Simulation summary

Q: What does HSE06@PBE give for orthorhombic ordered Mg0.5Zn0.5Ge2O5 (#38)?
A: The theoretical VBM–CBM gap is 3.35 eV.

Q: What does HSE06@PBE give for a (110) film of GaP (about 10 Å thick)?
A: The theoretical VBM–CBM gap is 1.58 eV.

Task: estimate the HSE result for the (0001) surface of hexagonal sodium antimonide (14.2 Å slab).
Answer: theoretical VBM–CBM gap 1.12 eV
Experiment gives Na3Sb (hexagonal, Na3As type, P63/mmc) a band gap of 1.1 eV (n-type).

Q: What does GGA-PBE give for the (010) surface of MgGeP2 (Pna21) (16.3 Å film)?
A: The theoretical VBM–CBM gap is 1.37 eV.
In the lab, bulk MgGeP2 (sphalerite, F-43m) shows a band gap of 2.0 eV.

Q: What does GGA-PBE give for tetragonal BaPbTi2O6 (#107)?
A: The theoretical VBM–CBM gap is 1.99 eV.

Task: estimate the DFT-LDA result for orthorhombic PbSnS2 (#26).
Answer: theoretical VBM–CBM gap 0.87 eV
Experimentally, PbSnS2 (Pnma) has an optical gap of 1.05 eV.

Q: What does HSE06@PBE give for the (0001) surface of corundum-type indium oxide (#167) (7.4 Å slab)?
A: The theoretical VBM–CBM gap is 2.84 eV.
Measurements on bulk In2O3 (corundum (α), R-3c) find an optical gap of 3.7 eV.

Q: What does GGA-PBE give for the (10-10) surface of hexagonal InGaO3 (11.4 Å slab)?
A: The theoretical VBM–CBM gap is 1.24 eV.
In the lab, bulk InGaO3 (β-Ga2O3 type, C2/m) shows a band gap of 3.3 eV (approximate).

Q: What does AM05 give for the (010) surface of alumotantite (aluminum tantalate) (11.3 Å slab)?
A: The theoretical VBM–CBM gap is 3.26 eV.

Task: estimate the rVV10 result for a free-standing 2D crystal of orthorhombic SnMgO2 (#39) (thickness of 2 layers).
Answer: theoretical VBM–CBM gap 1.34 eV

Q: What does PBE+SOC give for the (010) surface of orthorhombic GaAl2PAs2 (#44) (18.0 Å slab)?
A: The theoretical VBM–CBM gap is 1.01 eV.

Task: estimate the DFT-LDA result for a free-standing 2D crystal of monoclinic ordered GeSe0.5Te0.5 (#11) (thickness of 2 layers) (remark: doubtful: the cells may differ in a second way, such as a distortion that only some of them made, so their differences needn't come from the stated change).
Answer: theoretical VBM–CBM gap 0.21 eV